First-principles data

- Hf<sub>2</sub>Zr<sub>3</sub>Se<sub>4</sub>Te<sub>6</sub> [Cm, #8], two-dimensional crystal, 1 layer thick: rev-vdW-DF2 workfunction 5.0 eV
- Zr3SnN [Cmcm], (100) surface, 3.4 Å film: vdW-DF2 workfunction 3.8 eV
- HfZrN(11-20) slab [P3m1, #156], d<sub>slab</sub> = 14.5 Å: r2SCAN+SOC (remark: doubtful: it includes the strain energy of another functional's geometry) γ<sub>surf</sub> 2.2 J/m2
- GaTeSiAs [P3m1, #156], two-dimensional crystal, 1 layer thick: r2SCAN+D4 (remark: doubtful) valence band maximum below the vacuum level 5.6 eV
- Ga<sub>4</sub>AlP<sub>2</sub>As<sub>3</sub> [P1, #1], V<sub>Ga</sub> (q = 0) defect (site 3 of 4), 30-atom supercell: PBEsol (remark: doubtful) net magnetic moment of the simulation cell (spin only) 0.180 Bohr magnetons, largest local magnetic moment (spin contribution) 0.027 Bohr magnetons
- Y<sub>3</sub>SnTe<sub>2</sub> [C2/c, #15], I<sub>Te</sub> defect (site 2 of 2), substituted fraction x = 1/12: r2SCAN+D3(BJ) DOS near E<sub>F</sub> (about ±0.4 eV) 0.341 states/eV per atom
- CsAgBr<sub>2</sub>, film, in (100) orientation,, thickness ~10 Å, Cu replacing the outermost Ag atoms: HSE06 E<sub>vac</sub> − E<sub>CBM</sub> 2.5 eV
- La<sub>3</sub>Rh<sub>9</sub>B<sub>2</sub>Ge [P-3m1, #164], V<sub>Rh</sub> (q = 0) defect (10-fold site), 30-atom supercell: r²SCAN largest host-atom relaxation distance 0.443 Å
- Ba<sub>3</sub>Ga<sub>4</sub>Si<sub>2</sub>(110) slab [C2/m, #12], d<sub>slab</sub> = 16.2 Å: HSE06 DOS near E<sub>F</sub> (about ±0.2 eV) 0.362 states/eV per atom
- BaLaPd<sub>2</sub>Sb<sub>2</sub>(11-20) slab [P-3m1, #164], d<sub>slab</sub> = 9.1 Å: WC computed band-gap energy 0.0 eV
- Pd<sub>4</sub>AgZn<sub>5</sub> [P4/mmm, #123], Mg<sub>Ag</sub> defect, substituted fraction x = 1/4: r²SCAN (remark: doubtful: it includes the strain energy of another functional's geometry) substitution energy E<sub>sub</sub> -0.1 eV
- PtSbAs(001) slab [P2<sub>1</sub>/c, #14], d<sub>slab</sub> = 9.4 Å: HSE06 workfunction 5.0 eV